{"compound": "wurtzite aluminium nitride", "space_group": "P63mc, #186", "system": "Si–Ti complex (Si_Al–Ti_Al), charge +1, spin 1/2, about C1 symmetry, nucleus: Al with 4 N at 1.88 to 1.89 Å, 3.14 Å from the atom with the most spin", "method": "HSE06", "remark": "the isotropic part lacks core polarization", "isotropic hyperfine parameter a for ²⁷Al [MHz]": 9.59, "axial part b of the aluminum-27 hyperfine interaction (A∥ = A_iso + 2b) [MHz]": 0.88}